* Lu7Y8ScO16(O2)8 (No. 8): r²SCAN net spin moment 0.00 μB per atom
* Cu2CdSiSe2S2 (No. 5): HSE06 computed smallest valence-to-conduction band separation at the same k-point 1.87 eV